DFT results

With TASK on r2SCAN+rVV10 geometries, we obtain for a ferroelectric Pca2_1 ZrO₂(001) film sandwiched between Mo(110) electrodes under short-circuit conditions (8 cation planes, body-centred cubic Mo strained to fit the film, ideally sharp interfaces, monodomain, P taken relative to cubic fluorite, top interface with 1/2 N added and 1/2 O removed per outermost cation, P toward the top interface) (remark: not checked against measurements) a change in the top electron barrier on going from the stoichiometric to the off-stoichiometric interface of -0.92 eV.
Calculations on a short-circuited TiN(111)/Hf₀.₅Zr₀.₅O₂(001)/TiN(111) capacitor with a polar Pca2_1 film and Ti-terminated electrodes (8 cation planes thick, ordered alloy, rock-salt TiN strained to fit the film, abrupt single-domain model, polarization counted from cubic fluorite, with Hf in place of all the outermost cations at its top interface, polarized toward the top interface) with RPBE on r2SCAN+rVV10 geometries (remark: not checked against measurements; the reference film became distorted at an interface) yield a change in the top electron barrier on going from the stoichiometric to the off-stoichiometric interface of 0.57 eV.
With RPBE on r2SCAN+rVV10 geometries, we obtain for a wurtzite-type AlN(0001) capacitor with Ti-terminated TiN(111) electrodes at zero bias (8 cation planes thick, rock-salt TiN strained to fit the film, abrupt single-domain model, with 1/3 N added for each outermost cation at its top interface, polarized away from the top interface) (remark: not checked against measurements; sensitive to spin in the reference capacitor) a change in the top electron barrier on going from the stoichiometric to the off-stoichiometric interface of 0.73 eV.
With LDA on r2SCAN+rVV10 geometries, we obtain for a short-circuited Pt(111)/wurtzite Al₀.₆₇Sc₀.₃₃N(0001)/Pt(111) capacitor (8 cation planes thick, ordered alloy with zigzag chains of the rarer cation, fcc Pt strained to fit the film, single domain, with 1/3 O added for each outermost cation at its top interface, polarized toward the top interface) (remark: not checked against measurements; an interface reacted) a change in the top electron barrier on going from the stoichiometric to the off-stoichiometric interface of -1.16 eV.